First-principles data

At the r2SCAN + Landauer transport level, Mn substituting for Ru at the Σ3 (112)[1-10] symmetric tilt grain boundary in CsCl-type RuAl (2.29 solutes per nm² of boundary) (remark: this method missed its lab check on pure metals' clean boundaries; what a magnetic solute adds depends strongly on the functional; may not be converged) shows a Δγ_GB (specific resistance change from the clean GB) of 0.337 fΩ m², an ASR (area-specific resistance) of 0.992 fΩ m², a mean reflection coefficient for electrons of 57.6 % and a Landauer conductance per unit cross-sectional area of 0.5803 ×10¹⁵ S/m². At the PBEsol + Landauer transport level, Mg at the Σ11 (332)[1-10] symmetric tilt grain boundary in bcc Mo (substituting for Mo, 1.07 solute atoms per nm²) (remark: the same calculation in r2SCAN missed its lab check on pure metals' clean boundaries; may not be converged) shows a Δγ_GB (specific resistance change from the clean GB) of -0.017 fΩ m², an ASR (area-specific resistance) of 0.869 fΩ m², a mean reflection coefficient for electrons of 52.0 % and a Landauer conductance per unit cross-sectional area of 0.5986 ×10¹⁵ S/m². At the PBEsol + Landauer transport level, Mg at the Σ17 (410)[001] symmetric tilt grain boundary in fcc Cu (Cu-site substitution, solute areal density 1.26 nm⁻²) (remark: the same calculation in r2SCAN missed its lab check on pure metals' clean boundaries; may not be converged) shows a Δγ_GB (specific resistance change from the clean GB) of 0.002 fΩ m², an ASR (area-specific resistance) of 0.130 fΩ m², a mean reflection coefficient for electrons of 12.9 % and a Landauer conductance per unit cross-sectional area of 0.9915 ×10¹⁵ S/m². At the PBEsol + Landauer transport level, C solute at the Σ9 (221)[1-10] STGB in fcc Ir (interstitial, 4.51 solute atoms/nm²) (remark: the same calculation in r2SCAN missed its lab check on pure metals' clean boundaries; may not be converged) shows a Δγ_GB (specific resistance change from the clean GB) of 0.118 fΩ m², an ASR (area-specific resistance) of 0.729 fΩ m², a mean reflection coefficient for electrons of 59.0 % and a Landauer conductance per unit cross-sectional area of 0.8096 ×10¹⁵ S/m². At the r2SCAN + Landauer transport level, Ta substituting for Cu at the (101)[010] symmetric tilt grain boundary in θ-CuAl2 (1.08 solutes per nm² of boundary) (remark: this method missed its lab check on pure metals' clean boundaries; a lower structure of the clean boundary exists; may not be converged) shows a Δγ_GB (specific resistance change from the clean GB) of 0.237 fΩ m², an ASR (area-specific resistance) of 0.906 fΩ m², a mean reflection coefficient for electrons of 47.0 % and a Landauer conductance per unit cross-sectional area of 0.5185 ×10¹⁵ S/m². According to PBEsol + Landauer transport, P occupying Al sites at a symmetric tilt boundary in CsCl-type NiAl (Σ = 5, boundary plane (310), tilt axis [001]) (3.86 solutes per nm² of boundary) (remark: the same calculation in r2SCAN missed its lab check on pure metals' clean boundaries; the solute changed the boundary's structure; may not be converged) has a Δγ_GB (specific resistance change from the clean GB) of 0.375 fΩ m², an ASR (area-specific resistance) of 0.931 fΩ m², a mean reflection coefficient for electrons of 48.3 % and a Landauer conductance per unit cross-sectional area of 0.5194 ×10¹⁵ S/m². At the r2SCAN + Landauer transport level, fcc Rh Σ5 (210)[001] symmetric tilt grain boundary with C segregant (interstitial, 1.24 solute atoms/nm²) (remark: this method missed its lab check on pure metals' clean boundaries; may not be converged) shows a Δγ_GB (specific resistance change from the clean GB) of 0.022 fΩ m², an ASR (area-specific resistance) of 0.331 fΩ m², a mean reflection coefficient for electrons of 43.8 % and a Landauer conductance per unit cross-sectional area of 1.323 ×10¹⁵ S/m². At the r2SCAN + Landauer transport level, Sn at the Σ7 (21-30)[0001] STGB of Ru (hcp) (Ru-site substitution, solute areal density 1.64 nm⁻²) (remark: this method missed its lab check on pure metals' clean boundaries; may not be converged) shows a Δγ_GB (specific resistance change from the clean GB) of 0.173 fΩ m², an ASR (area-specific resistance) of 0.749 fΩ m², a mean reflection coefficient for electrons of 52.3 % and a Landauer conductance per unit cross-sectional area of 0.6992 ×10¹⁵ S/m². At the LAK + Landauer transport level, substitutional Si on Al sites at the Σ5 (210)[001] STGB in L1₂ Al3Sc (2.68 solutes per nm² of boundary) (remark: the same calculation in r2SCAN missed its lab check on pure metals' clean boundaries; may not be converged) shows a Δγ_GB (specific resistance change from the clean GB) of 0.23 fΩ m², an ASR (area-specific resistance) of 1.79 fΩ m², a mean reflection coefficient for electrons of 50.7 % and a Landauer conductance per unit cross-sectional area of 0.2830 ×10¹⁵ S/m². At the PBEsol+SOC + Landauer transport level, Ni at the Σ7(321)[-111] symmetric tilt GB in bcc W (W-site substitution, solute areal density 1.06 nm⁻²) (remark: the same calculation in r2SCAN missed its lab check on pure metals' clean boundaries; may not be converged) shows a Δγ_GB (specific resistance change from the clean GB) of 0.11 fΩ m², an ASR (area-specific resistance) of 1.39 fΩ m², a mean reflection coefficient for electrons of 51.9 % and a Landauer conductance per unit cross-sectional area of 0.3738 ×10¹⁵ S/m².